DFT results

Ba3O2S (space group P-3m1); rSCAN (remark: doubtful: it includes the strain energy of another functional's geometry); ΔHf -2.5 eV atom⁻¹
Mo₆SiAs (space group Pm3̄); hybrid DFT (HSE06); ΔHf -0.2 eV atom⁻¹
Pb7S3Se4 (space group R3m); hybrid DFT (HSE06); ΔHf -0.6 eV atom⁻¹
CaAg2S2 (space group P-3m1); DFT (LDA); ΔHf -1.0 eV atom⁻¹
InGa₅P₆ (space group P3m1); PET-OMat-S+D3(BJ) (machine-learned potential); ΔHf -0.3 eV atom⁻¹
Sc5InN6 (space group Pmmm); hybrid DFT (HSE06); ΔHf -1.7 eV atom⁻¹
Mo₃Al₅ (space group Cmmm); MS2; ΔHf -0.2 eV atom⁻¹
CaMgCu (space group P4/nmm); MACE-MPA-0 (machine-learned potential); ΔHf -0.1 eV atom⁻¹
NbPt₃ (space group Pm3̄m); DFT (r2SCAN); ΔHf -0.6 eV atom⁻¹
BaCdBiBr (space group R3̄m); optB88-vdW; ΔHf -1.2 eV atom⁻¹
Lu2B2O4SeS (space group Cm); r2SCAN+D3(BJ) (remark: doubtful: it includes the strain energy of another functional's geometry); ΔHf -2.7 eV atom⁻¹
WTaN₂ (space group P3m1); DFT-PBEsol; ΔHf -0.5 eV atom⁻¹
Ti₃InGa₂ (space group P4/mmm); DFT (r2SCAN); ΔHf -0.4 eV atom⁻¹
SrMgSSe (space group R3m); TM; ΔHf -1.8 eV atom⁻¹
AgInAu2Sn2 (space group R3m); mBEEF (remark: doubtful: it includes the strain energy of another functional's geometry); ΔHf -0.3 eV atom⁻¹
SrRhSn (space group P4/nmm); DFT (LDA) (remark: doubtful: it includes the strain energy of another functional's geometry); ΔHf -0.6 eV atom⁻¹
SrMgAlNbO6 (space group F-43m); DFT-PBEsol; ΔHf -2.8 eV atom⁻¹
Sc2O2Te (space group P-3m1); DFT-PBEsol; ΔHf -2.8 eV atom⁻¹
Ag2Bi2SeSF4 (space group Amm2); DFT-PBEsol; ΔHf -1.3 eV atom⁻¹
Mo₄CuAl₃ (space group P3m1); DFT (r2SCAN); ΔHf 0.1 eV atom⁻¹
LaMo2Ge2C (space group P4/mmm); RPA@r2SCAN; ΔHf -0.4 eV atom⁻¹
BaSrAgAuO4 (space group P-1); r2SCAN+D4; ΔHf -1.6 eV atom⁻¹
Ga₃AlP₂As₂ (space group R3m); PET-MAD-S 1.6 (machine-learned potential); ΔHf -0.5 eV atom⁻¹
Au2SiTe3 (space group Cmc21); vdW-DF-cx; ΔHf 0.2 eV atom⁻¹